## interstitial H atom near the interface of HfO2 with GaN(0001), 2.5 Å from interface 1 on the GaN side, Ga-polar GaN(0001)/HfO2, bound to 1 N in the +1 charge state and 3 Ga in the -1 state
HSE06 results
remark: one site in one model; this method missed its lab check
isotropic HFCC (1H) of the atom with the largest spin population, charge state 0: 1181.6 MHz